Calculated properties

When the Fe-Ir-Al compound FeIr₃Al₂ (space group #123) is calculated with r²SCAN (remark: metallic, and in good metals electrons carry most of the heat), the B/G ratio is 2.01, the v_l is 5.45 km s⁻¹, the transverse speed of sound is 2.98 km s⁻¹, the average speed of sound is 3.32 km s⁻¹, the Debye temperature is 416 K and the minimum lattice thermal conductivity κ_min is 1.1 W/m·K. When RaCuFeCmO₅ (space group #99) is calculated with HSE06, the theoretical E_g is 2.23 eV.